Simulation summary

Crystal & Symmetry & Case & Functional & Remark & Defect formation energy [eV] \\
\hline
YCuIn$_{5}$ & P4/mmm & neutral In antisite on the Cu site (InCu), relative to the pure elements, supercell of 28 atoms & N12 & doubtful: it includes the strain energy of another functional's geometry & 0.96 \\